[r2SCAN] SrBa2N3H3 (space group No. 107), window: 50 400: position of the strongest Raman peak between 50 and 400 cm⁻¹ = 187 1/cm, Raman scattering efficiency of the strongest peak in the 50–400 cm⁻¹ range = 204.5 10⁻⁹ per cm and steradian, total Raman efficiency S_tot in the 50–400 cm⁻¹ window without LO lines = 474.9 10⁻⁹ per cm and steradian, integrated intensity of the strongest Raman peak between 50 and 400 cm⁻¹ relative to the whole spectrum = 27 %, maximum zone-center phonon frequency without the nonanalytic correction = 3362 1/cm